Computed values

NH2 adsorbed on bare θ-TaN(0001), ending in Ta, molecular adsorption, coverage 1.12 nm⁻²; rev-vdW-DF2 (remark: the surface is metastable, as it has a lower form; at best metastable, as a reacted form is lower in r2SCAN+rVV10); shortest N(adsorbate)-Ta(surface) bond length: 2.17 Å